SiGe (space group P3m1), (11-20) surface, 7.9 Å film, hydrogen-capped by PBE+rVV10L -> IP 4.63 eV